Computed values

the dissociation of adsorbed CH3CH2OH into adsorbed CH2CH2OH and H on F-precovered Mo(110) (10.7 F atoms per nm²) (lateral cell area: 1.12 nm²) was studied in rev-vdW-DF2 (remark: this method missed its lab check on clean surfaces' barriers; the layer has a lower arrangement that the search missed; the layer rearranges into a higher form than its reference, and a lower one may exist), where its reaction barrier measured from the adsorbed reactant equals 0.94 eV, its activation barrier for the back reaction starting from separately adsorbed products equals 1.04 eV and its TS energy shift, covered minus clean surface, gas-referenced equals -0.04 eV.
the elementary step *Al(acac) → *Al + *acac over Ru(0001) (acac: acetylacetonate) was studied in RPBE//rev-vdW-DF2 (remark: DFT didn't follow the whole path), where its reaction barrier measured from the adsorbed reactant equals 1.24 eV.
the rearrangement of surface-bound C6 from its cyclic to its open-chain isomer on the Rh (211) facet (chain-C6: a chain of bare carbon atoms, ring-C6: a ring of bare carbon atoms) was studied in rev-vdW-DF2 (remark: this method missed its lab check), where its reaction barrier measured from the adsorbed reactant equals 0.70 eV.
Within r2SCAN+rVV10//rev-vdW-DF2, SiF(CH3)3(ads) → SiF(CH3)2(ads) + CH3(ads) on Ir(111) (remark: the same calculation in rev-vdW-DF2 missed its lab check) is found to have a reaction barrier measured from the adsorbed reactant of 1.04 eV and an ETS relative to the gas-phase reactant of 0.50 eV.